Calculated properties

cleavage of the W–O bond by H<sub>2</sub>SO<sub>4</sub> in water for the WO<sub>2</sub>(OH)-OWO<sub>2</sub>OH cluster model of WO<sub>3</sub>, route starting with metal binding of the new group, in 1 M pre-associated etchant with 3 extra explicit solvent waters by r²SCAN-D4/SMD//B3LYP-D4 (remark: this method missed its lab check; includes the metal's uptake of water; the metal may hold too few waters; forms with a further bridge, which can be much lower, were left out) => relative Gibbs energy of the post-reaction complex (25 °C, separated reactants as zero) -9.4 kJ mol⁻¹
the aqueous cleavage of the Si-O bond of SiF3-OSiF3 (a cluster model of SiO2) by HF, 3 further explicit waters, etchant at 1 mol/L, associative path by ωB97M-V/SMD//B3LYP-D4 (remark: this method missed its lab check) => relative Gibbs energy of the post-reaction complex (25 °C, separated reactants as zero) -13.1 kJ mol⁻¹
F⁻-mediated splitting of Hf(OH)<sub>3</sub>-OHf(OH)<sub>3</sub> (HfO<sub>2</sub> model cluster) at its Hf–O bond under aqueous conditions, 2 additional explicit water molecules, 1 M etchant, pathway in which the metal first binds the incoming group by ωB97M-V/SMD//B3LYP-D4 (remark: this method missed its lab check; includes the metal's uptake of water; the metal may hold too few waters; forms with a further bridge, which can be much lower, were left out) => relative Gibbs energy of the post-reaction complex (25 °C, separated reactants as zero) -65.4 kJ mol⁻¹
HF<sub>2</sub>⁻ attack on the Si-B bond of the SiF<sub>3</sub>-BH<sub>3</sub>⁻ cluster, a model of B-doped Si, in water, 3 extra explicit H2O, [etchant] = 1 M, associative pathway by r²SCAN-D4/SMD//B3LYP-D4 (remark: this method missed its lab check; continuum solvation is poor at so high a charge) => relative Gibbs energy of the post-reaction complex (25 °C, separated reactants as zero) -97.1 kJ mol⁻¹
the aqueous cleavage of the Ge-N bond of GeF3-NH2 (a cluster model of the oxidised surface of a nitride of Ge) by HCl, 3 further explicit waters, etchant at 1 mol/L, its parts already together, associative path by PBE0-D3(BJ)/SMD//B3LYP-D4 (remark: this method missed its lab check) => relative Gibbs energy of the post-reaction complex (25 °C, separated reactants as zero) -78.4 kJ mol⁻¹
the aqueous cleavage of the Si-O bond of Si(OH)3-OAs(OH)2 (a cluster model of arsenic-doped oxide) by HF with H3PO4, 3 further explicit waters, etchant at 1 mol/L, its parts already together, associative path by ωB97M-V/SMD//B3LYP-D4 (remark: this method missed its lab check) => relative Gibbs energy of the post-reaction complex (25 °C, separated reactants as zero) -1.9 kJ mol⁻¹
aqueous Si–N bond breaking in Si(NHSiH<sub>3</sub>)<sub>2</sub>(NH<sub>2</sub>)–NHSiH<sub>3</sub> (model cluster for silicon nitride) by the HO<sub>2</sub>⁻ ion without breaking its O–O bond, 3 extra explicit H2O, [etchant] = 1 M, associative pathway by ωB97M-V/SMD//B3LYP-D4 (remark: this method missed its lab check) => relative Gibbs energy of the post-reaction complex (25 °C, separated reactants as zero) -27.0 kJ mol⁻¹
the aqueous cleavage of the Si-Si bond of SiF3-SiH2OH (a cluster model of silicon) by F⁻, 3 further explicit waters, etchant at 1 mol/L, associative path by PBE0-D3(BJ)/SMD//B3LYP-D4 (remark: this method missed its lab check) => relative Gibbs energy of the post-reaction complex (25 °C, separated reactants as zero) -135.1 kJ mol⁻¹